DFT results

reaction 11 Al(C2H5)3(g) + RuF5(g) → RuAl6(s) + 5 Al(C2H5)2F(g) + 23/2 C2H4(g) + 23/2 C2H6(g) by RPBE//rev-vdW-DF2 (remark: this method missed its lab check, putting depositions too far uphill) -> electronic reaction energy -13.88 eV, reaction free energy with each gas at 1 bar (200 °C) -23.87 eV, reaction free energy with each gas at 1 bar (300 °C) -25.85 eV, reaction free energy with each gas at 1 bar (400 °C) -27.75 eV